Formula, Space group, Case, Functional, Remark, Result
monoclinic HfSi6TaV, "P2, No. 3", -, r²SCAN+D3(BJ), -, volume 14.1 Å³/atom
triclinic Br2I4InK2Sc, "P-1, No. 2", -, LDA, doubtful, mean electron effective mass 0.78 m_e
orthorhombic Cu2HgSe2SnTe2, "Fmm2, No. 42", -, PET-OMAD-S (machine-learned potential), -, formation energy -0.17 eV/atom
trigonal GeSi4Sn, "P3m1, No. 156", P = 2 GPa, HSE, -, calculated band gap 0.62 eV
LiRuIn2, Fm-3m, -, vdW-DF, without LO-TO splitting, highest zone-center phonon frequency 282 cm-1
rhombohedral CuOSY, "R-3m, No. 166", -, GAM, -, volume 16.1 Å³/atom
rhombohedral F6OsRb, "R-3m, No. 166", -, HSE, -, density 4.570 g/cm³; mean distance to the nearest neighbour 2.024 Å; lattice constant a 7.879 Å; lattice constant c 7.901 Å
orthorhombic FOY, "Pnma, No. 62", -, GGA-PBEsol, -, shear modulus (Hill average) 48.56 GPa; Young's modulus (Hill average) 125.2 GPa; Poisson's ratio (Hill average) 0.289; longitudinal speed of sound in a polycrystal 5.660 km/s; transverse speed of sound in a polycrystal 3.084 km/s
cubic Mo2TaZr, "Fm-3m, No. 225", -, r²SCAN, -, formation energy -0.04 eV/atom
tetragonal KPoRb, "I-4m2, No. 119", -, PET-MAD-S 1.6 (machine-learned potential), -, energy of mixing from K2Po and Rb2Po in the Fm-3m structure 10.25 meV/atom
rhombohedral C3Si5, "R3m, No. 160", -2% axial strain in the [0001] direction, r²SCAN, without LO-TO splitting, highest zone-center phonon frequency 835 cm-1
trigonal ordered Cs0.5Rb0.5Te0.5Se0.5, "P3m1, No. 156", -, WC, -, volume 43.8 Å³/atom